Computed values

A sheet of Hf2Pt3S7Se3 [Cm] (2 layers) was studied in r2SCAN+D3(BJ) (remark: doubtful), where its IP equals 5.68 eV.
Within GGA-PBEsol, a rhombohedral CsO3Br(11-20) slab [R3m] (6.4 Å film) is found to have an IP of 6.49 eV.
Within HSE06+D3, a nanosheet of monoclinic Sn5S2Se8 [C2/m] (2 layers) is found to have an IP of 6.62 eV.
A nanosheet of monoclinic SbSeCl [C2/m] (4 layers) was studied in HSE06+D3, where its IP equals 6.30 eV.
Within HISS+SOC, the (100) surface plane of orthorhombic calcium platinum oxide (Ca2PtO4) [Pbam] (5.7 Å film) is found to have an IP of 5.46 eV.
The (110) surface of ZrPbO4 [I41/a] (7.4 Å film) was studied in r2SCAN+rVV10, where its IP equals 6.49 eV.
Within r²SCAN, a neutral Nb vacancy in a sheet of InNbO3 (30-atom cell) (remark: doubtful) is found to have an IP of 5.97 eV.
Within GGA-PBEsol, a nanosheet of LiH2N is found to have an IP of 4.37 eV.
Within rev-vdW-DF2, the (100) surface plane of orthorhombic cadmium zinc sulfide (CdZn2S3) [Imm2] (5.8 Å film) is found to have an IP of 6.08 eV.
a tetragonal SnPb4Se2Te3(100) slab [I4mm] (6.7 Å film) was studied in HSE, where its IP equals 4.47 eV.
S substituting for Te in a sheet of WTe2 (1 in 24) was studied in HSE (remark: doubtful), where its IP equals 5.13 eV.
Within HSE, the (100) surface plane of orthorhombic platinum tin sulfide (PtSnS) [Pca2_1] (12.2 Å film) is found to have an IP of 4.98 eV.
The (100) surface of Fr2HgF2Cl2 [I4/mmm] (5.0 Å film) was studied in r²SCAN, where its IP equals 5.89 eV.
a monoclinic Ag2GeTe3(010) slab [Cc] (13.3 Å film) was studied in r²SCAN, where its IP equals 5.13 eV.
Within HISS, a sheet of Hf3SnS8 [P2/m] (1 layer) is found to have an IP of 7.61 eV.
Within HISS+SOC, a nanosheet of monoclinic Bi2STeI2 [Pm] (3 layers) (remark: doubtful) is found to have an IP of 6.69 eV.
Within HISS, a nanosheet of monoclinic Ga5InSe5S [Cm] (2 layers) (remark: doubtful) is found to have an IP of 6.24 eV.
The (100) surface plane of orthorhombic rubidium gold oxide (Rb5Au3O2) [Pbam] (11.0 Å film) was studied in HISS, where its IP equals 3.78 eV.
a monoclinic RbBr2Cl(010) slab [Cm] (10.2 Å film) was studied in HSE, where its IP equals 7.11 eV.
Within r²SCAN, the (010) surface of HgZnS2 [Cm] (7.9 Å film) is found to have an IP of 6.07 eV.
Within HISS, a nanosheet of monoclinic GeSiS3 [P2_1/c] (1 layer) is found to have an IP of 6.72 eV.
The (100) surface of RuPS [P21/c] (5.3 Å film) was studied in HSE, where its IP equals 5.20 eV.
Within LDA, a wurtzite BP(10-10) slab (11.0 Å film) is found to have an IP of 5.22 eV.
Within vdW-DF3-opt1, the (11-20) surface plane of trigonal cesium thallium zinc antimonide (CsTlZn2Sb2) [P-3m1] (11.3 Å film) is found to have an IP of 3.75 eV.
Within rev-vdW-DF2, a nanosheet of monoclinic NbTeI3 [P2/c] (1 layer) is found to have an IP of 5.34 eV.
a trigonal AlGeO3(10-10) slab [P-31m] (12.6 Å film) was studied in WC, where its IP equals 6.59 eV.
Within r²SCAN, a sheet of 4H-AgI [P63mc] (2 layers) is found to have an IP of 5.94 eV.
Within LDA, a (100) film of CsCdAs (about 9 Å thick (on the ordered crystal's own axes), with Sb for the outermost As) is found to have an IP of 2.84 eV.
Within HSE, the (010) surface plane of monoclinic cesium iridium fluoride (Cs3IrF6) [C2/m] (6.4 Å film) is found to have an IP of 4.28 eV.
a tetragonal KBH4(001) slab [P4_2/nmc] (6.5 Å film) was studied in r²SCAN, where its IP equals 6.94 eV.
The (100) surface of Si2CGe [C2] (12.0 Å film) was studied in r²SCAN, where its IP equals 5.10 eV.
Within HSE, the (11-20) surface of GeSi8C [R3m] (3.7 Å film) is found to have an IP of 5.50 eV.